The etch step (*N)3SiF + HF(g) + NH3(g) → (*N)2SiF2 + *NH + NH3(g) (HF breaking the Si-N back bond, with NH3 as the proton's relay) on amorphous Si3N4 with 4.3 NH2 and 4.3 NH per nm² (at the Si that starts bonded to F at 1.61, N at 1.74, N at 1.74 and N at 1.75 Å, whose 1.74 Å bond breaks, 1.16 nm² cell) was studied in r²SCAN+rVV10 (remark: not checked against measurements; its edge-sharing tetrahedra may be unusually reactive; one patch of a glass that a learned potential made; one site of one small amorphous model; the surface is metastable, as it has a lower form), where its energy of reaction for infinitely separated reactants and products equals -1.23 eV, its reaction energy ΔE_r (free reactants to adsorbed products, desorption excluded) equals -1.49 eV and its E_des of the gaseous product equals 0.26 eV.
Within r²SCAN+rVV10//rev-vdW-DF2, CCHCHCHC(a) → CCHCCHC(a) + H(a) on the Ru(0001) facet (remark: not checked against measurements) is found to have a ΔE_r (each adsorbed species calculated separately) of 0.56 eV.
BH2(a) → BH(a) + H(a) on the Mo(321) facet was studied in r²SCAN+rVV10//rev-vdW-DF2 (remark: not checked against measurements), where its ΔE_r (each adsorbed species calculated separately) equals -0.17 eV.
Within rev-vdW-DF2, SiN(CH3)2* + H* → HN(CH3)2* + Si* on the silicon-terminated (10-12) surface of NbSi2 (remark: not checked against measurements) is found to have a ΔE_r (each adsorbed species calculated separately) of 0.47 eV.
Within r²SCAN+rVV10, the reaction MoCl5 → MoCl4* + Cl* at a full inhibitor layer of methanesulfonic acid (bound by MeSO3H + OH* → CH3SO3* + H2O; 3.6 per nm²), less one molecule per cell, on amorphous Al2O3 with 7.2 OH per nm² (1.11 nm² cell) (remark: not checked against measurements; one patch of a glass that a learned potential made; the slab has a lower form) is found to have a reaction energy before product desorption, relative to the separated reactants of -1.48 eV.
The reaction OH* + Hthd → thd* + H2O (Hthd = 2,2,6,6-tetramethyl-3,5-heptanedione (enol)) on SiOCH, modeled as methylated amorphous SiO2 with 2.8 Si-CH3 and 1.4 OH per nm² (1.45 nm² periodic slab model) was studied in HSE06-D3(BJ)//r²SCAN+rVV10 (remark: not checked against measurements; one patch of a glass that a learned potential made; the slab may have a lower form), where its reaction energy including product desorption, relative to the separated reactants equals -0.20 eV.
Within optB88-vdW//rev-vdW-DF2, the reaction SiH2* → SiH* + H* on Si-terminated PtSi(011) (axes b < a < c) (remark: not checked against measurements) is found to have a ΔE_r (each adsorbed species calculated separately) of -0.35 eV.
The reaction F* + HfCl4 → Cl* + HfFCl3 on fluorine-terminated TiN(111) with fluorine on every site that the next nitrogen layer would occupy (0.93 nm² periodic slab model) was studied in rev-vdW-DF2//r²SCAN+rVV10 (remark: not checked against measurements), where its reaction energy before product desorption, relative to the separated reactants equals -0.57 eV, its reaction energy including product desorption, relative to the separated reactants equals -0.32 eV and its ΔE_des (gaseous product) equals 0.25 eV.
the surface reaction SiCl3N(C(CH3)(NCH3))(CH3)(ads) → SiCl2N(C(CH3)(NCH3))(CH3)(ads) + Cl(ads) on CoSi2(111) with Si termination was studied in RPBE//rev-vdW-DF2 (remark: not checked against measurements; a lower, chelated state may have been missed), where its ΔE_r (each adsorbed species calculated separately) equals -1.64 eV.
the reaction SiCl2* → SiCl* + Cl* on Si-terminated ZrSi2(021) (axes c < a < b) was studied in r²SCAN+rVV10//rev-vdW-DF2 (remark: not checked against measurements), where its ΔE_r (each adsorbed species calculated separately) equals -0.89 eV.
Within r²SCAN on r²SCAN+rVV10 geometries, the reaction Si-N + H2 → Si-H + H-N of one molecule with one Si-N bond in non-crystalline SiBCN with 8 atom % H (represented by Si28B24N54C8H10) (average of 3 typical bonds) (remark: the same calculation in r2SCAN+rVV10 missed its lab check on reaction energies; the glass is a bond-switching model; this glass's gap and easiest reactions may be those of defects; many such bonds gave no path; at some sites the attacked bond doesn't fully break) is found to have a Δ_rE relative to the infinitely separated molecule and glass, negative if exoergic of 1.60 eV.
BOC(CH3)(CHC(CH3)(O))(a) fragmentation to acac(a) + B(a) on (111)-oriented iridium (acac: acetylacetonate) was studied in RPBE//rev-vdW-DF2 (remark: not checked against measurements), where its ΔE_r (each adsorbed species calculated separately) equals 0.99 eV.